Calculated properties

hydroxylated monoclinic ZrO₂(-111) facet bearing 4.5 bridging OH groups per square nanometer, H2O adsorbed on a full inhibitor layer of acetic acid (bound by AcOH + OH* → C2H3O2* + H2O; 4.5 per nm²), 1.33 nm² cell | r2SCAN+rVV10 | shortest distance from the molecule's O to the surface's Zr: 2.37 angstrom | shortest distance from the molecule's H to the surface's O: 1.85 angstrom | net molecular charge in the adsorbed state (Bader partitioning): 0.02 e